Calculated properties

HSE06 hybrid DFT gives monoclinic YAgLiCl5 (C2/c) a computed band gap of 4.96 eV.
r2SCAN+rVV10 gives orthorhombic Bi4Zn3Ba2 (Cmce) a computed band gap of 0.00 eV.
r2SCAN meta-GGA gives tetragonal ZnRu2Si2 (P4/mbm) a computed band gap of 0.00 eV.
HSE06 hybrid DFT gives monoclinic Dy4B6O15 (C2/c) (remark: 4f levels left out) a computed band gap of 7.21 eV.
r2SCAN+rVV10 predicts that rhombohedral MgNa3K3Cl8 (R-3m) has a computed band gap of 5.72 eV.
HSE06 hybrid DFT gives monoclinic Al22Mg7O40 (Cm) a computed band gap of 5.60 eV.
HSE06 hybrid DFT gives tetragonal PdSe (P42/mmc) a computed band gap of 0.10 eV. In the lab, PdSe (P42/m) shows a band gap of 0.2 eV (thermal gap).
HSE06 hybrid DFT gives Ca2CrTaO6 (P21/c) a computed band gap of 4.18 eV.
HSE06 hybrid DFT gives tetragonal Am2RaFr2O7 (I4/mmm) a computed band gap of 2.73 eV.
r2SCAN meta-GGA gives tetragonal Ir2BaGeAs (I4mm) a computed band gap of 0.00 eV.
HSE06 hybrid DFT predicts that monoclinic ordered Sr1.5Ca0.5CuO3 (Cm) has a computed band gap of 3.12 eV.
HSE06 hybrid DFT predicts that Tl2CeAg2Te4 (C2/m) has a computed band gap of 0.70 eV.
HSE06 hybrid DFT predicts that rhombohedral U3PaK3S8 (R-3m) has a computed band gap of 0.32 eV.
HSE06 hybrid DFT predicts that monoclinic PaTm2Tl2S6 (C2/m) (remark: 4f levels left out) has a computed band gap of 2.00 eV.
HSE06 hybrid DFT gives Li3BaReN3 (R-3) a computed band gap of 1.46 eV.
HSE06 hybrid DFT predicts that orthorhombic CuLuKS3 (Cmcm) has a computed band gap of 0.32 eV.